First-principles data

When the (010) surface of CoAl2TeO8 (Cmmm) (9.5 Å film) is calculated with HSE06, the maximum local spin moment is 1.059 Bohr magnetons.
When Li6AgPdGa4Al6 (P-62m, #189) is calculated with PBEsol, the single-crystal elastic constant C33 is 107.6 GPa, the single-crystal elastic constant C44 is 19.54 GPa, the ω_max(Γ) of the simulation cell is 376.6 cm⁻¹, the mixing enthalpy with respect to P-62m Li3PdGa2Al3 and P-62m Li3AgGa2Al3 is 0.273 meV per atom, the isotropic Poisson ratio (VRH) is 0.273 and the speed of sound (longitudinal, polycrystalline) is 5.238 km/s.
When Ta2CoSi2 (tantalum cobalt silicide) (Immm, #71) is calculated with PBEsol (remark: doubtful: it relaxed to a cell whose proportions differ from the given one's by over 8%), the bulk modulus B_0 is 238 GPa.
We ran HSE06 on neutral Tl on the Sb site (TlSb) (site 2 of 2) in AuTlSb (gold thallium antimonide) (Pna21, #33) (24-atom cell, from the pure elements) (remark: doubtful: it includes the strain energy of another functional's geometry) and found that its energy of formation is 0.63 eV.
When La3Al4Ge2 (lanthanum aluminum germanide) (C2/m, #12) is calculated with PET-OMat-S (machine-learned potential), the shear modulus (VRH average) is 49.69 GPa, the Young's modulus (Voigt–Reuss–Hill average) is 119.5 GPa, the isotropic Poisson ratio (VRH) is 0.202, the speed of sound (longitudinal, polycrystalline) is 5.112 km/s, the v_t (polycrystal) is 3.124 km/s and the Debye temperature from elastic constants is 354.7 K.
We ran r2SCAN on a (1 1 0)-oriented surface of NbPdSi (niobium palladium silicide) (Pnma, #62) (9.7 Å film) and found that its nearest-neighbor distance averaged over all atoms is 2.470 Å, its film thickness measured between the outermost atomic centers is 8.938 Å and its shortest nearest-neighbor distance is 2.345 Å.
When NiNbGe2 (nickel niobium germanide) (P4/nmm, #129) is calculated with HSE12s, the calculated bandgap energy is 0.00 eV.
When In4B4P2Sb3As3 (Fmm2, #42) is calculated with HSEsol, the calculated bandgap energy is 0.00 eV.